First-principles data

Pm-3m ScAl3(100) on I41/amd Mg2NF(001)
functional: r²SCAN+rVV10
minimum interfacial distance: 2.20 Å
interface dipole: 1.44 eV

antimony(0001) [R3̄m] deposited on calcium molybdate (001) [I4₁/a]
functional: r²SCAN+rVV10 with HSE06 band edges
remark: this method failed a lab check: a barrier's change between two metals on one substrate
n-type barrier height: 0.850 eV
p-type barrier height: 3.97 eV

gallium oxide (100) [C2/m]/germanium dioxide (110) [P4₂/mnm] heterointerface
functional: r²SCAN+rVV10 with HSE06 band edges
valence band discontinuity ΔE_v (positive if higher in Ga₂O₃): 2.18 eV
conduction band discontinuity ΔE_c (positive if higher in Ga₂O₃): 2.60 eV

YRh₂(111) [Fd3̄m]/lutetium(0001) [P6₃/mmc] interface
functional: r²SCAN+rVV10
interface separation energy: 3.40 J m-2
minimum interfacial distance: 2.49 Å
Φ(YRh₂) − Φ(Lu): -0.228 eV